Calculated properties

out-diffusion of nitrogen at the stepped (10-15) surface of ruthenium, least strongly bound atom of the N adlayer (4.9 nm⁻², 5 per cell), from its lowest-energy site within 2.15 Å below the surface to its lowest-energy adsorption site, other adatoms remaining on the surface by BEEF-vdW on rescaled rev-vdW-DF2 geometries (remark: not checked against measurements; a lower route may have been missed) -> Ea (overall, without ZPE) 0.40 eV
low-cristobalite SiO₂(101) carrying 2.4 TMS-capped sites (OSiMe3) and 2.4 OH per nm², reaction O-H* + AlMe3 → O-AlMe2* + CH4 (first ligand exchange), 1.63 nm² supercell by HSE06-D3(BJ)//r²SCAN+rVV10 (remark: r2SCAN+rVV10 missed its lab check on barriers; includes a rearrangement after desorption) -> effective activation barrier E_eff (maximum height of any state above any preceding state, desorption included) 0.52 eV
clean α-Al₂O₃(1-102) surface, etch step *OH + *OH → *O + H2O(g) (H2O forming from OH and a neighbouring OH; once the site has reacted with 2 HCl), 1.22 nm² surface cell by HSE06-D3(BJ)//r²SCAN+rVV10 (remark: not checked against measurements; a better way to the gas may need less; the initial surface may have a lower form) -> ΔE_overall (maximum of later-state minus earlier-state energy, incl. desorption) 3.93 eV
inward transport of O at the Si-terminated C49-TiSi₂(021) surface, axes a < c < b, the most weakly bound atom of an adsorbed layer of 9.8 O atoms/nm² (8 per cell), with the others left on the surface, from its most stable site up to 2.37 Å deep to that 2.37 to 4.73 Å deep by BEEF-vdW on rescaled rev-vdW-DF2 geometries (remark: not checked against measurements; the real surface would probably be partly covered by its own adatoms; the layer reconstructs the surface, and other reconstructions may be lower; a whole plane shifted sideways, so it may depend on the slab's size; metastable, as a structure with another adatom moved lies over 1 eV lower) -> Ea (overall, without ZPE) 1.76 eV